DFT results

DFT (PBE) predicts that HgZnSn2O6 [R3] has a lattice constant a of 5.523 Å, a c-axis length of 14.70 Å, a ρ_calc of 7.687 g/cc, an average distance from each atom to its closest neighbor of 2.098 Å, a shortest O–X distance (X in the first shell) of 2.076 Å and a maximum first-shell bond length around oxygen of 2.357 Å. PW91 predicts that BaAu2O4 (barium gold oxide) [I4_1/a, #88] has a conduction-band effective mass of 2.37 m0. DFT (PBE) predicts that TaNbCN [R3m, #160] has an atomic volume of 11.0 A^3/atom. DFT (PBE) gives the In-Cu-Sn compound In3CuSn [Cm, #8] (remark: doubtful: the k-mesh, or the interpolation on it, may be too coarse) a N(E) within ~0.2 eV of EF of 0.375 states/eV per atom.